Computed values

When AgSbSe2 (space group P3m1) (at 4 GPa) is calculated with DFT-PBEsol, the volumetric strain is -7.914 %.